Calculations on SmAuO3 (Pm-3m, No. 221) (on the lattice of SmCuO3) with GGA-PBEsol yield an average nearest-neighbour interatomic distance of 2.041 Å and an avg. NN distance at the Au site (6 neighbors) of 1.884 Å. With r²SCAN, we obtain for WMoPd4 (P4/mmm, No. 123) (+3% shear strain between [001] and [110]) an average nearest-neighbour interatomic distance of 2.716 Å, a minimum distance from Mo to its nearest neighbors of 2.714 Å and a longest Mo bond length in the first coordination shell of 2.770 Å. Calculations on W4SeTe7 (Pm) (+2.4% uniaxial strain along [100], other dimensions held) with r²SCAN+rVV10 yield an average nearest-neighbour interatomic distance of 2.686 Å, a minimum distance from Te to its nearest neighbors of 2.722 Å and a longest Te bond length in the first coordination shell of 2.764 Å. With GGA-PBEsol, we obtain for Co4Ni4N (I4/mmm, No. 139) (+3.6% uniaxial strain along [001], other dimensions held) an average nearest-neighbour interatomic distance of 2.003 Å, a minimum distance from Ni to its nearest neighbors of 1.910 Å and a longest Ni bond length in the first coordination shell of 2.567 Å.